reaction [RhCl2(H2O)4]⁺ + Cl⁻ ⇌ [RhCl3(H2O)3] + H2O in aqueous solution by ωB97M-V/SMD//B3LYP-D4 with 12 explicit outer waters (remark: this method missed its lab check; the method's mean absolute error on like measurements is 2.5 log units) => log10 of the binding constant at 25 °C 1.7, standard Gibbs energy of reaction at 25 °C -9.5 kJ/mol
free-standing Hf0.5Zr0.5O2 slab (parent phase: polar orthorhombic Pca21, orientation: (001), cation layers: 6), P along c, Hf/Zr alternating planes, 1×2, +P face capped with 2 OH⁻ and −P face with 2 H⁺, 2×Sm_Hf and 1×V_O per 53 Å² cell, dopants in the topmost cation layer at the H⁺-capped −P face by r2SCAN+rVV10 (remark: not checked against measurements; includes a lasting rearrangement of the host) => mean effective coordination number of Sm 5.35, mean bond length of Sm 2.311 Å, mean Bader charge of Sm 2.14 e, shortest distance from Sm to Sm 3.52 Å, shortest distance from Sm to O vacancy 4.18 Å, mean change in the bond vectors far from the dopants 0.01 Å
carbon (Fd-3m), hafnium at a substitutional site (HfC), minimum-energy configuration at every charge state by hybrid DFT (HSE06) => transition level above valence band (0/-1) 5.02 eV, pressure coefficient of the transition level's height above the valence band (0/-1) 4 meV/GPa, pressure coefficient of the transition level's depth below the conduction band (0/-1) 1 meV/GPa
wurtzite AlN (P63mc), Hf on Al's site next to S on N's site, charge +1, spin 1/2, about Cs symmetry, nucleus: Hf with 4 N at 2.03 to 2.40 Å and 1 S at 2.41 Å, part of the defect and with the most spin by r2SCAN on HSE06 geometries (remark: hardly checked against measurements for such a metal; the orbital term is left out, and may be large; the isotropic part lacks core polarization) => isotropic ¹⁷⁷Hf hyperfine coupling a -38.1 MHz, axial ¹⁷⁷Hf hyperfine coupling b (A∥ = a + 2b) -9.87 MHz